Computed values

Task: estimate the transition-state theory with Eckart tunneling on CCSD(T)//ωB97X-D3(BJ) result for the gas-phase oxidative addition IrCp(CO) + CH3OH → IrH(CH3O)Cp(CO) (remark: the same calculation in ωB97M-V missed its lab check on rates; needs a change of spin, so may be far slower; overstated, as the saddle lies below the reactants; may be far slower at low pressure; a path in another spin may be far faster; strong spin-orbit coupling is left out; its basis overbinds saddles with such heavy atoms, so the barrier is probably too low).
Answer: log10 of the HPL rate coefficient (cm³ molecule⁻¹ s⁻¹) on the singlet PES at 100 °C -9.4, log10 of the HPL rate coefficient (cm³ molecule⁻¹ s⁻¹) on the singlet PES at 200 °C -9.8, log10 of the HPL rate coefficient (cm³ molecule⁻¹ s⁻¹) on the singlet PES at 300 °C -10.6 and log10 of the HPL rate coefficient (cm³ molecule⁻¹ s⁻¹) on the singlet PES at 400 °C -11.2

Task: estimate the RPBE//rev-vdW-DF2 result for CH₃CH(CH₃)O* → CH₃C(CH₃)O* + H* on Ni(111).
Answer: activation barrier relative to the adsorbed reactant 1.05 eV

Task: estimate the transition-state theory with Eckart tunneling on PW6B95-D3(BJ)//ωB97X-D3(BJ) result for the oxidative addition RhCl(PF₃)₂(g) + Si₂H₆(g) → Rh(SiH₃)₂Cl(PF₃)₂(g) (remark: the same calculation in ωB97M-V missed its lab check on rates; in ωB97M-V at 300 °C it's limited by collisions, so only an upper bound; overstated, as the saddle lies below the reactants; may be far slower at low pressure).
Answer: log₁₀ of the rate coefficient in cm³ molecule⁻¹ s⁻¹ at 100 °C in the high-pressure limit -9.5, log₁₀ of the rate coefficient in cm³ molecule⁻¹ s⁻¹ at 200 °C in the high-pressure limit -9.5, log₁₀ of the rate coefficient in cm³ molecule⁻¹ s⁻¹ at 300 °C in the high-pressure limit -9.4 and log₁₀ of the rate coefficient in cm³ molecule⁻¹ s⁻¹ at 400 °C in the high-pressure limit -9.5

Q: What does rev-vdW-DF2 give for one K atom on free-standing pristine monolayer 1H-TaS2 (where it lands, in a periodic sheet of 48 atoms)?
A: The work function of the face carrying the atom is 4.56 eV.

Q: What does DFT (PBEsol) give for the Li-Ir-Sn compound LiIrSn₄ (space group I4/mcm) (r²SCAN geometry)?
A: The ballistic-limit conductance per cross-sectional area, current crossing the (001) plane is 0.287 ×10¹⁵ S/m², the ballistic-limit conductance per cross-sectional area, current crossing the (100) plane is 0.133 ×10¹⁵ S/m², the ballistic-limit conductance per cross-sectional area, current crossing the (110) plane is 0.139 ×10¹⁵ S/m², the ballistic-limit conductance per cross-sectional area, current crossing the (101) plane is 0.199 ×10¹⁵ S/m² and the ballistic-limit conductance per cross-sectional area, current crossing the (111) plane is 0.181 ×10¹⁵ S/m².

Task: estimate the DFT (PBEsol) result for anatase-structured TiO₂ (epitaxial (100) film at 0% misfit strain, I41/amd symmetry, axes referred to the undistorted anatase cell) (remark: the same calculation in PBEsol on the r2SCAN+rVV10 structure missed its lab check).
Answer: optical dielectric constant ε_opt (E ∥ a) 6.86, ε^∞_bb 6.86 and c-axis electronic dielectric constant 6.28

Q: What does B3LYP-D4/C-PCM with no outer waters give for [TaCl(OH)₄(H₂O)](aq) (octahedral structure, 2S + 1 = 1)?
A: The harmonic wavenumber of the highest-frequency mode is 3828 1/cm.

Q: What does r2SCAN+rVV10 on rescaled rev-vdW-DF2 geometries give for Sb substituting for one Ni atom at a depth of 1.7 Å in Ni/Si-terminated NiSi(111) (Sb relaxes to an off-site position, axes chosen so that b < a < c) (remark: the same calculation in rev-vdW-DF2 missed its lab check on pure metals; a host atom moved far off its site; metastable, as the impurity lies over 1 eV lower away from the site)?
A: The Sb-for-Ni substitutional energy with μ(Sb) = E(SbH₃, gas) − (3/2)E(H₂, gas) and μ(Ni) = E(FM bulk Ni) per atom is 1.59 eV.